DFT results

When the (10-11) face of tantalum boride (Ta3B) (#167) is calculated with DFT (r2SCAN), the surface energy is 2.8 J/m². We ran DFT (r2SCAN) on the (013) face of niobium nickel germanide (NbNiGe) (#62) (ISPIN = 1) and found that its surface energy is 2.2 J/m². We ran r2SCAN+U on the alluaudite-type Na2MnFe2(PO4)3 (110) surface (remark: may be polar) and found that its surface energy is 0.8 J/m². When the (110) face of FeCo2Ga4 intermetallic (#123) is calculated with DFT (r2SCAN), the surface energy is 1.5 J/m². We ran r2SCAN+rVV10 on the (100) face of cesium rubidium copper fluoride (CsRbCu4F12) (#119) and found that its surface energy is 0.6 J/m². When the (111) face of yttrium iron carbide (YFeC2) (#38) is calculated with DFT (r2SCAN), the surface energy is 1.6 J/m². When the K2Mn7Fe4O20(OH)2 (201) surface (#12) is calculated with r2SCAN+U, the surface energy is 0.9 J/m². We ran DFT (r2SCAN) on the (01-12) face of strontium zirconium oxide (SrZrO3) (#167) and found that its surface energy is 1.2 J/m². When the (320) face of titanium phosphide (Ti2P) (#58) is calculated with DFT (r2SCAN), the surface energy is 2.3 J/m². When the (1-11) face of chromium tantalum nitride (CrTa17N9) (#1) is calculated with DFT (r2SCAN), the surface energy is 3.0 J/m². When the (011) surface of Cs8CrO5(N3)3F (P1) (no spin) is calculated with r2SCAN+rVV10 (remark: perhaps lowered by a distortion), the surface energy is 0.2 J/m². When the (11-22) face of nickel zinc phosphide (NiZnP2) (#164) (ISPIN = 1) is calculated with DFT (r2SCAN), the surface energy is 0.7 J/m².